According to RPBE//rev-vdW-DF2, Ru(PhEt)(chd) adsorbed on Ru(10-15) precovered with 5.9 NH per nm² (1.69 nm² cell, PhEt: ethylbenzene, chd: 1,3-cyclohexadiene) (remark: the same calculation in rev-vdW-DF2 missed its lab check on clean surfaces; a bond is so stretched that an adsorbate may be little more than its pieces; the layer rearranges into a higher form than its reference, and a lower one may exist; an adsorbate's ring lies on the surface, and has nearly left its metal; it may split as it lands; an adsorbed state may be short-lived; the search may have missed a lower arrangement of the layer) has a ΔΔE_ads vs. clean surface (positive = weaker binding) of 3.09 eV.
At the optB88-vdW//rev-vdW-DF2 level, SiH3N(CH3)2 on Ni-terminated δ-Ni2Si(100) (b < a < c setting) with 13.4 Si nm⁻² preadsorbed (slab area 1.05 × 10⁻¹⁴ cm² per cell) (remark: the same calculation in rev-vdW-DF2 missed its lab check on clean surfaces; the surface itself rearranges; an adsorbed state may be short-lived; it may split as it lands; the clean surface was searched harder than the layer; it binds differently on the clean surface) shows a ΔΔE_ads vs. clean surface (positive = weaker binding) of 1.20 eV.